Simulation summary

* clean alpha-Al₂O₃ (11̄02), ordered monolayer of the phosphonic acid C6H7O3P (R-PO(OH)2 → RPO3H* + H*, R = phenyl, H* on a surface anion), 4.11 molecules per nm², 2 per cell: rev-vdW-DF2 (remark: this kind of calculation missed its lab check; such tilts were far too large; protons moved, so the layer isn't quite the equation's product) mean tilt of the tails from the surface normal 28.5 degrees
* pristine Al(111), ordered monolayer of the amine C6H7N (R-NH2 → RNH2*, R = phenyl), 4.84 molecules per nm², 2 per cell: rev-vdW-DF2 (remark: this kind of calculation missed its lab check; such tilts were far too large; not every molecule is bonded to the surface) mean tilt of the tails from the surface normal 28 degrees